{"formula": "amorphous Ta2O5 with a surface OH concentration of 4.7 per nm²", "case": "reaction O-Ti(OiPr)3* + H2O → O-Ti(OH)(OiPr)2* + iPrOH (co-reactant's ligand exchange; following O-H* + Ti(OiPr)4 → O-Ti(OiPr)3* + iPrOH; the grafted Ti is bonded to two O and one OH of the surface), cell cross-section 1.27 nm² parallel to the surface", "xc": "ωB97M-V//r²SCAN+rVV10", "remark": "r2SCAN+rVV10 missed its lab check on barriers; one patch of a glass that a learned potential made; the barrier may be largely the molecule's release from another site", "activation barrier relative to the adsorbed state [eV]": 1.07, "saddle-point energy relative to the separated reactants [eV]": 0.35, "reverse activation energy from the adsorbed products [eV]": 0.09}
{"formula": "c-indium sesquioxide", "case": "point defect B_{In}, C2-symmetry indium site, net defect charge +2, boron relaxes away from the substitutional position", "xc": "r²SCAN", "B self-force constant along the softest principal axis [eV/Å²]": 18.7, "on-site IFC of B (intermediate axis) [eV/Å²]": 26.6, "maximum principal value of the onsite force-constant tensor Φ_ii of the boron atom [eV/Å²]": 30.6}
{"formula": "4H-silicon carbide", "case": "(Be_{Si} + Mg_{Si}) complex, on two quasi-cubic Si lattice sites, total spin moment 0 μB in the -2 charge state and 1 μB in the -3 charge state, a metastable rather than ground state in the -3 charge state", "xc": "DD-r²SCAN", "remark": "the spin is unsure; the pair isn't bound at some charges; such values missed their lab check", "structural relaxation energy of the q = -2 state from the atomic positions of the q = -3 state [eV]": 0.41, "Huang–Rhys factor for lattice relaxation after the charge-state change -3 → -2, evaluated in charge state -2": 6.5, "effective mode energy in charge state -2, one-dimensional -2/-3 configuration coordinate [meV]": 55, "structural relaxation energy of the q = -3 state from the atomic positions of the q = -2 state [eV]": 0.46, "Huang–Rhys factor for lattice relaxation after the charge-state change -2 → -3, evaluated in charge state -3": 6.6, "effective mode energy in charge state -3, one-dimensional -2/-3 configuration coordinate [meV]": 64}
{"formula": "gas-phase dissociation NbF5(PMe3) → NbF4(PMe3) + F", "xc": "r²SCAN-D4//ωB97X-D3(BJ)", "remark": "not checked against measurements", "bond cleavage energy at 0 K [eV]": 5.61}